Sc5RuAu4 (101) surface in P4/mmm, film 12.9 angstroms in thickness by SG4 (remark: doubtful: it includes the strain energy of another functional's geometry) -> E_surf 1.77 J/m2
Ti2CoGa (110) surface in P4/mmm, film 3.9 angstroms in thickness by PBEsol -> E_surf 1.84 J/m2
Fe2Pd2Ni3Pt3 in P1 by PET-OMat-S (machine-learned potential) -> volume per atom 13.5 A^3/atom
TiSiC2 (11-20) surface in R3m, film 6.3 angstroms in thickness by HSE06 (remark: doubtful: the cells may differ in a second way, such as a distortion that only some of them made, so their differences needn't come from the stated change) -> ionisation energy 4.67 eV
ZnTa2O6 in P42/mnm by HSE06 -> computed widest band gap in the vicinity of the Fermi level 4.504 eV, computed E_LUMO − E_HOMO 4.504 eV [expt.: ZnTa2O6 (Pbcn): band gap = 4.36 eV]
PtZnIn, (110) thin film, thickness ~11 Å, Ga replacing the outermost In atoms by LDA (remark: doubtful: the k-mesh, or the interpolation on it, may be too coarse) -> WF 4.40 eV
BaCaAg2Zn2 (11-20) surface in P-3m1, film 4.7 angstroms in thickness by PBEsol (remark: doubtful) -> density of states within about 0.2 eV of the Fermi energy 0.729 states/eV per atom
TiVWFeCo8 in Cm by r²SCAN -> density of states within about 0.4 eV of the Fermi energy 0.948 states/eV per atom
Pt6CuAgZn in Fmm2 by AM05 -> density of states within about 0.4 eV of the Fermi energy 0.906 states/eV per atom
MgZrZn2 (110) surface in Fm-3m, film 6.9 angstroms in thickness by PET-MAD-S 1.6 (machine-learned potential) -> E_surf 1.29 J/m2
Au3Sb2 in R-3m, As-for-Sb substitution (AsSb), sublattice concentration 1/14 by OFR2 (remark: doubtful: it includes the strain energy of another functional's geometry) -> substitution energy 0.39 eV
Ga8P2As4BiSb in I-42m by TASK -> computed bandgap energy 0.91 eV
Cs2Pt3Te4 in Fmmm, neutral vacant Pt site (VPt) (site 1 of 2), 36-site supercell, all Δμ = 0 relative to the elemental phases by r2SCAN+D3(BJ)-ATM (remark: doubtful: it includes the strain energy of another functional's geometry) -> E_form 1.75 eV
RuRh2Pd (11-20) surface in R-3m, film 4.0 angstroms in thickness by PET-OMat-S (machine-learned potential) -> E_surf 2.21 J/m2
Hg13Bi2Se9Te6 in Cm, intermediate pair by r²SCAN (remark: doubtful) -> energy of the pair relative to the two isolated defects 0.198 eV
NbW2MoS8 in Imm2, neutral vacant S site (VS) (site 3 of 4), 24-site supercell, all Δμ = 0 relative to the elemental phases by MACE-MPA-0 (machine-learned potential) (remark: doubtful: it includes the strain energy of another functional's geometry) -> E_form 3.02 eV